crystal & system & method & shortest interfacial Si-Ru bond, adsorbate Si to substrate Ru [Å] \\
\hline
SiH₃Cl/Ru(0001), clean surface & coverage 0.99 per nm², reacted: split into SiCl (on Ru) and 3 × H (on Ru), 3 Si-H bonds opened & RPBE & 2.36 \\
trisilylamine adsorbed on bare RuAl(110) & coverage 1.00 per nm², reacted: split into Si3NH4 (on Al and Ru) and 5 × H (on Ru), 5 Si-H bonds opened & vdW-DF2 & 2.34 \\